When La$_2$Pt$_7$Ga$_{12}$ [No. 174] is calculated with r2SCAN meta-GGA, the minimum platinum–gallium bond distance d$_{min}$ is 2.51 Å, the minimum lanthanum–gallium bond distance d$_{min}$ is 3.22 Å and the minimum lanthanum–platinum bond distance d$_{min}$ is 3.22 Å.

When Na$_2$CdAcF$_8$ [No. 47] is calculated with r2SCAN meta-GGA, the density of states at the Fermi energy including spin-orbit interaction is 0.25 per eV per atom.

When Ti$_2$NiPdGe$_2$ [No. 6] is calculated with r2SCAN meta-GGA, the formation enthalpy is -0.69 eV/atom.

We ran r2SCAN meta-GGA on La$_2$NiScS$_5$ [No. 36] and found that its electric field gradient V$_{zz}$ at Ni is 15.0 ×10²¹ V/m², its η$_Q$(Ni) is 0.31, its unsigned quadrupole coupling constant (QCC) of Ni is 58.9 MHz, its max. NQR freq. (Ni) is 29.9 MHz, its electric field gradient V$_{zz}$ at Sc is -2.54 ×10²¹ V/m² and its η$_Q$(Sc) is 0.74.

When YUC2 [R-3m] is calculated with r2SCAN meta-GGA, the mean Bader basin volume V$_{Bader}$ of Y is 14.3 Å³, the mean Bader basin volume V$_{Bader}$ of U is 17.5 Å³ and the mean Bader basin volume V$_{Bader}$ of C is 16.4 Å³.

We ran r2SCAN meta-GGA on Hf5Sn3Se [P63/mcm] and found that its density of states at the Fermi energy including spin-orbit interaction is 0.33 per eV per atom.

When Rb$_3$K$_2$ReO$_6$ [No. 12] is calculated with r2SCAN meta-GGA, the CBM effective mass is 1.60 m_e.

We ran r2SCAN meta-GGA on AcAgOS [No. 129] and found that its convex hull distance ΔE$_{hull}$ is 0.0 meV/atom, its cohesive energy E$_c$ is 5.27 eV/atom, its theoretical density is 7.91 g/cm³ and its energy of formation including the spin-orbit interaction is -2.214 eV/atom.